{"formula": "a-InGaZnO4 model prepared by cooling at 3 K/ps", "case": "O atom (bonded to 1 In and 2 Ga; 2.98 Å from the defect) at an O vacancy (charge +2; the missing O was bonded to 1 In, 1 Ga and 2 Zn; nearest metals Zn at 2.1 Å, In at 2.2 Å, Zn at 2.3 Å, Ga at 2.6 Å and Ga at 3.6 Å)", "xc": "r²SCAN", "remark": "not checked against measurements; a learned potential made the glass; includes a lasting rearrangement of the glass; without the cell's charged background, about 0.2 eV higher per unit of positive charge; with the core hole its sign may differ", "initial-state contribution to the O 1s binding energy shift from the average over O atoms in the defect-free film [eV]": 0.50, "ΔE_B(O 1s, initial state) with respect to the same site in the defect-free cell [eV]": -0.08}